{"formula": "single Nb adatom at a type-A step edge (square microfacet) of Pd(111)", "xc": "transition-state theory on RPBE with PBEsol's prefactor", "remark": "the same calculation in r2SCAN+rVV10 missed its lab check on barriers; the adatom is metastable, as it's lower once it enters or rearranges the surface; the program warned about an electronic state; the slab's magnetism may be an artefact; the prefactor is assumed, and may be tenfold off", "hop frequency per pathway on the terrace at 25 °C [s⁻¹]": 7.7e+10, "hop frequency per pathway on the terrace at 100 °C [s⁻¹]": 1.7e+11}
{"formula": "a single Cr adatom at an A step (with a square microfacet) of Ir(111)", "xc": "transition-state theory on r2SCAN+rVV10", "remark": "this method missed its lab check on barriers; only a scale, as the barrier is under 3 kT", "hop frequency per pathway on the terrace at 400 °C [s⁻¹]": 1.9e+11}
{"formula": "a single Mn adatom at an A step (with a square microfacet) of Zn(0001)", "xc": "transition-state theory on r2SCAN+rVV10", "remark": "this method missed its lab check on barriers; the adatom is metastable, as it's lower once it enters or rearranges the surface; the prefactor is assumed, and may be tenfold off; only a scale, as the barrier is under 3 kT", "hop frequency per pathway on the terrace at 100 °C [s⁻¹]": 2.2e+11, "hop frequency per pathway on the terrace at 250 °C [s⁻¹]": 4.5e+11, "hop frequency per pathway on the terrace at 400 °C [s⁻¹]": 6.7e+11}
{"formula": "isolated Au adatom at the B-type step (triangular microfacet) on Re(0001)", "xc": "transition-state theory on RPBE with r2SCAN+rVV10's prefactor", "remark": "the same calculation in r2SCAN+rVV10 missed its lab check on barriers; only a scale, as the barrier is under 3 kT", "hop frequency per pathway on the terrace at 400 °C [s⁻¹]": 1.1e+11}
{"formula": "single Mn adatom at a type-A step edge (square microfacet) of Pt(111)", "xc": "transition-state theory on PBEsol", "remark": "the same calculation in r2SCAN+rVV10 missed its lab check on barriers; only a scale, as the barrier is under 3 kT", "hop frequency per pathway on the terrace at 400 °C [s⁻¹]": 1.5e+11}
{"formula": "a single Rh adatom at a close-packed step of Au(100)", "xc": "transition-state theory on r2SCAN+rVV10", "remark": "this method missed its lab check on barriers; the adatom is metastable, as it's lower once it enters or rearranges the surface; functionals disagree on its spin", "hop frequency per pathway on the terrace at 25 °C [s⁻¹]": 3e-06, "hop frequency per pathway on the terrace at 100 °C [s⁻¹]": 0.013, "hop frequency per pathway on the terrace at 250 °C [s⁻¹]": 190, "hop frequency per pathway on the terrace at 400 °C [s⁻¹]": 37000}
{"formula": "isolated Zr adatom at the B-type step (triangular microfacet) on Cu(111)", "xc": "transition-state theory on PBEsol with r2SCAN+rVV10's prefactor", "remark": "the same calculation in r2SCAN+rVV10 missed its lab check on barriers; the adatom is metastable, as it's lower once it enters or rearranges the surface; only a scale, as the barrier is under 3 kT", "hop frequency per pathway on the terrace at 25 °C [s⁻¹]": 6.2e+11, "hop frequency per pathway on the terrace at 100 °C [s⁻¹]": 7.8e+11, "hop frequency per pathway on the terrace at 250 °C [s⁻¹]": 1e+12, "hop frequency per pathway on the terrace at 400 °C [s⁻¹]": 1.2e+12}
{"formula": "a single Ru adatom at a B step (with a triangular microfacet), with Ta in every third site of its edge, of Ru(0001)", "xc": "transition-state theory on RPBE with PBEsol's prefactor", "remark": "the same calculation in r2SCAN+rVV10 missed its lab check on barriers; the added element's arrangement is assumed", "hop frequency per pathway on the terrace at 25 °C [s⁻¹]": 2.9, "hop frequency per pathway on the terrace at 100 °C [s⁻¹]": 790, "hop frequency per pathway on the terrace at 250 °C [s⁻¹]": 470000, "hop frequency per pathway on the terrace at 400 °C [s⁻¹]": 1.6e+07}
{"formula": "isolated Ni adatom at the B-type step (triangular microfacet) on Rh(111)", "xc": "transition-state theory on PBEsol", "remark": "the same calculation in r2SCAN+rVV10 missed its lab check on barriers", "hop frequency per pathway on the terrace at 25 °C [s⁻¹]": 2.8e+09, "hop frequency per pathway on the terrace at 100 °C [s⁻¹]": 1.1e+10, "hop frequency per pathway on the terrace at 250 °C [s⁻¹]": 5.2e+10}